We ran r2SCAN+rVV10 on ordered MgSe0.5S0.5 (P-4m2) and found that its lattice contribution to the thermal conductivity at 300 K, maximized over direction (Boltzmann equation, r2SCAN functional) is 21.15 W/(m·K) and its κ_L enhancement of the isotopically pure crystal over natural abundance at 300 K in r2SCAN with van der Waals interactions is 7.1 %.
We ran r²SCAN on the (001) surface of TaPd (P4/nmm) and found that its surface energy is 1.95 J/m2.
We ran r2SCAN with the coupling to phonons on AlZr3N (Cmcm) and found that its Sommerfeld constant from r2SCAN with any spin-orbit coupling correction included is 8.53 mJ/(mol K²).
When FeLaCaSbO6 (P21) is calculated with r2SCAN+U, the magnetic moment is 0.00 μB/atom.